Computed values

At the HSE06 with spin-orbit coupling level, Li₃CuO₂ (Ibam) shows an excess of the least direct gap over the band gap with spin-orbit coupling in HSE06 of 0.00 eV.

According to HSE06 with spin-orbit coupling, K₃LuBr₆ (R3̄c) has an excess of the least direct gap over the band gap with spin-orbit coupling in HSE06 of 0.02 eV.